DFT results

1. Th2Al2C3 [Pnnm], (010) surface, 11.5 Å film: PET-MAD-S 1.6 (machine-learned potential) surface energy γ 2.18 J/m^2
2. In2GaAsSb2(100) slab [I-4m2, no. 119], 4.4 Å film: DFT (PBEsol) surface energy γ 0.42 J/m^2
3. BiInO3(001) slab [Pnma, no. 62], 11.2 Å film: vdW-DF3-opt2 (remark: doubtful: it includes the strain energy of another functional's geometry) surface energy γ 0.99 J/m^2
4. SrMgAu2Ge2(11-20) slab [P-3m1, no. 164], 6.6 Å film: HSE06 hybrid DFT (remark: doubtful: it includes the strain energy of another functional's geometry) surface energy γ 0.86 J/m^2
5. MgCdZnSe3(010) slab [Imm2, no. 44], 6.2 Å film: PBEsol+D3 (remark: doubtful: it includes the strain energy of another functional's geometry) surface energy γ 0.66 J/m^2
6. AuInSb(11-20) slab [P3m1, no. 156], 6.1 Å film: r2SCAN meta-GGA surface energy γ 0.52 J/m^2
7. TiNi2 [P63/mmc], (10-10) surface, 12.2 Å film: PET-OMat-S (machine-learned potential) surface energy γ 2.17 J/m^2
8. TaRh2(001) slab [Cmcm, no. 63], 9.7 Å film: DFT (PBEsol) surface energy γ 2.83 J/m^2
9. PtPd2Ni4(11-20) slab [R3m, no. 160], 6.6 Å film: r2SCAN meta-GGA surface energy γ 2.01 J/m^2
10. Zr2ZnIn(100) slab [I4/mmm, no. 139], 4.3 Å film: r2SCAN meta-GGA surface energy γ 1.49 J/m^2
11. V3CrAl2C2(11-20) slab [P3m1, no. 156], 7.2 Å film: HSE06 hybrid DFT (remark: doubtful: it includes the strain energy of another functional's geometry) surface energy γ 3.01 J/m^2
12. WPt2Ni(100) slab [I4/mmm, no. 139], 5.7 Å film: r2SCAN meta-GGA surface energy γ 2.78 J/m^2
13. Ti4TaAl5(110) slab [P4/mmm, no. 123], 7.9 Å film: HSE06 hybrid DFT (remark: doubtful: it includes the strain energy of another functional's geometry) surface energy γ 1.93 J/m^2
14. La6In2Al(10-10) slab [P-62m, no. 189], 7.3 Å film: mBEEF (remark: doubtful: it includes the strain energy of another functional's geometry) surface energy γ 0.80 J/m^2
15. GaVO4(001) slab [C2/m, no. 12], 18.6 Å film: PET-MAD-S 1.6+D3(BJ) (machine-learned potential) surface energy γ 0.60 J/m^2
16. GaAl3P2Sb2(010) slab [Cm, no. 8], 8.2 Å film: AM05 (remark: doubtful: it includes the strain energy of another functional's geometry) surface energy γ 0.64 J/m^2